r²SCAN gives a Th2Ge(1 1 0) slab in I4/mcm, #140 (remark: on the second side of (110), O next to Th, H to Ge and Th) a barrier to splitting adsorbed H2O in r2SCAN of 0.35 eV and a transition-state energy for splitting H2O in r2SCAN of -0.556 eV.